Crystal & Case & Theory & Remark & Result \\
\hline
amorphous InGaZnO4 & O atom (bonded to 2 In and 1 Ga at 1.84 to 2.12 Å), defect-free, quenched sample 8 & HSE06 on r²SCAN geometries & such values missed their lab check; a learned potential made the glass & ¹⁷O quadrupole coupling C_Q (eQV_zz/h) 5.70 MHz \\
[AlMe2(OiPr)]2 adsorbed on α-cristobalite SiO2(101) with 4.9 single silanols per nm² & undissociated, 0.61 molecules/nm² & rev-vdW-DF2//r²SCAN+rVV10 & the same calculation in r2SCAN+rVV10 missed its lab check & energy of adsorption, negative when adsorption is favorable -0.80 eV \\